PBEsol gives a (100)-oriented BaPtGa surface in P4/nmm (9.3 Å thick film) a surface energy of 0.70 J/m2.
HSE06 predicts that La3Pt2CuIn3 in P31m has a density of states within about 0.4 eV of the Fermi level of 0.436 states/eV per atom.
PBEsol gives a (110)-oriented L21 MnCu₂In surface (4.3 Å thick film) a work function of 4.49 eV.
HSEsol predicts that a (11-20) film of LaCrAs2 (about 8 Å thick (on the ordered crystal's own axes), with Y for the outermost La) has a work function of 3.84 eV.